crystal & symmetry & method & interband ε_2 at 0.5 eV & interband ε_2 at 0.75 eV & interband ε_2 at 1 eV & interband ε_2 at 1.25 eV & interband ε_2 at 1.5 eV & interband ε_2 at 2 eV \\
\hline
Pt5Ga3 & Pbam, No. 55 & DFT (r2SCAN) & 22 & 23 & 36 & 42 & 43 & 25 \\
Ta3AsSe3 & P63/m & DFT (r2SCAN) & 31 & 18 & 13 & 14 & 16 & 14 \\